{"compound": "wurtzite ZnO with Mg on 16.7% of the cation sites", "system": "(0001) film at -1% biaxial strain, one quasi-random Zn40Mg8O48 cell, single domain", "method": "r2SCAN+rVV10", "remark": "not checked against measurements", "piezoelectric stress constant e33 [C/m²]": 1.24, "piezoelectric stress constant e31 [C/m²]": -0.72, "piezoelectric stress constant e15 [C/m²]": -0.55, "effective piezoelectric stress coefficient e31,f of a clamped film [C/m²]": -1.34}
{"compound": "Sc-doped polar orthorhombic ZrO₂ (Pca2₁) with Sc on 6.25% of cation sites and charge-compensating vacancies on 1.56% of O sites", "system": "biaxially strained (-2%) (111) film, one Zr₃₀Sc₂O₆₃ special quasi-random supercell, monodomain state, direction 1 the long axis and direction 3 the polar axis, with P measured from fluorite", "method": "LDA", "remark": "not checked against measurements", "piezoelectric stress constant e33 [C/m²]": -2.14, "piezoelectric stress constant e31 [C/m²]": -0.49, "piezoelectric stress constant e32 [C/m²]": -1.81, "piezoelectric stress constant e15 [C/m²]": -0.05, "piezoelectric stress constant e24 [C/m²]": 0.81}